Calculated properties

Al5B2P2As5 (R3m) by MACE-MPA-0 (machine-learned potential) (remark: without LO-TO splitting) -> highest optical phonon frequency at Γ 497 cm⁻¹
titanium rhodium zinc germanide TiRh4Zn2Ge (P4/mmm) by HSE (remark: without LO-TO splitting) -> highest optical phonon frequency at Γ 296 cm⁻¹
Ti3NbSiC2 (Cmcm) by GGA-PBEsol (remark: without LO-TO splitting) -> highest optical phonon frequency at Γ 659 cm⁻¹
rubidium manganese sulfide RbMnS2 (I-4m2) by GGA-PBEsol (remark: not the ground state; without LO-TO splitting) -> highest optical phonon frequency at Γ 318 cm⁻¹
Ti-Ga compound TiGa12 (Im-3) by PET-OMat-S (machine-learned potential) (remark: without LO-TO splitting) -> highest optical phonon frequency at Γ 203 cm⁻¹
lutetium oxide Lu3O (P6_322) by GGA-PBEsol (remark: without LO-TO splitting) -> highest optical phonon frequency at Γ 321 cm⁻¹
TiCuPt3Al (Amm2) by EAM (force field) (remark: doubtful: it relaxed to a cell whose proportions differ from the given one's by over 8%; without LO-TO splitting) -> highest optical phonon frequency at Γ 266 cm⁻¹
Al2CS (I-42d) by SevenNet-l3i5 (machine-learned potential) (remark: without LO-TO splitting) -> highest optical phonon frequency at Γ 678 cm⁻¹
In3P2As (Immm) by SevenNet-l3i5 (machine-learned potential) (remark: without LO-TO splitting) -> highest optical phonon frequency at Γ 184 cm⁻¹
half-Heusler YNiBi (F-43m), +2% biaxial strain in the (001) plane, other dimensions held by PET-OMat-S+D3(BJ) (machine-learned potential) (remark: without LO-TO splitting) -> highest optical phonon frequency at Γ 177 cm⁻¹
cesium strontium cadmium antimonide Cs2SrCdSb2 (P-4m2) by PET-OMAD-S (machine-learned potential) (remark: without LO-TO splitting) -> highest optical phonon frequency at Γ 161 cm⁻¹
zirconium palladium platinum germanide Zr2PdPtGe2 (Pmc2_1) by MACE-MPA-0 (machine-learned potential) (remark: without LO-TO splitting) -> highest optical phonon frequency at Γ 232 cm⁻¹
C10H10Cl2CdN6O2 (P-1) by rVV10 (remark: without LO-TO splitting) -> highest optical phonon frequency at Γ 3432 cm⁻¹
AlB2-type chromium diboride, (0001)-plane biaxial strain: +3%, cell clamped out of plane by PET-OMat-S (machine-learned potential) (remark: without LO-TO splitting) -> highest optical phonon frequency at Γ 797 cm⁻¹
Mn-Fe-Pd-Ni compound Mn2FePdNi2 (P3m1) by PET-OMat-S (machine-learned potential) (remark: without LO-TO splitting) -> highest optical phonon frequency at Γ 255 cm⁻¹
Ru7Ni (Fm-3m) by GGA-PBEsol (remark: without LO-TO splitting) -> highest optical phonon frequency at Γ 213 cm⁻¹
iron nitride Fe4N3 (I4/mmm) by SevenNet-l3i5 (machine-learned potential) (remark: without LO-TO splitting) -> highest optical phonon frequency at Γ 601 cm⁻¹
WMn2Ni (P4/mmm) by MACE-MPA-0 (machine-learned potential) (remark: without LO-TO splitting) -> highest optical phonon frequency at Γ 242 cm⁻¹
Mo-Cr-Ga compound MoCr4Ga (F-43m) by PET-OMat-S (machine-learned potential) (remark: without LO-TO splitting) -> highest optical phonon frequency at Γ 392 cm⁻¹
CdGa2SiO6 (R3) by MACE-MPA-0 (machine-learned potential) (remark: without LO-TO splitting) -> highest optical phonon frequency at Γ 760 cm⁻¹
Mn2CoZn (F-43m) by GGA-PBEsol (remark: not the ground state; without LO-TO splitting) -> highest optical phonon frequency at Γ 272 cm⁻¹
ordered In0.25Ga0.75As0.75Sb0.25 (R3m) by MACE-MPA-0 (machine-learned potential) (remark: without LO-TO splitting) -> highest optical phonon frequency at Γ 238 cm⁻¹
calcium nickel antimonide CaNiSb2 (P4/nmm) by SevenNet-0 (machine-learned potential) (remark: without LO-TO splitting) -> highest optical phonon frequency at Γ 177 cm⁻¹
Co-Ti-Cu compound CoTi3Cu4 (P4mm) by MACE-MPA-0 (machine-learned potential) (remark: without LO-TO splitting) -> highest optical phonon frequency at Γ 283 cm⁻¹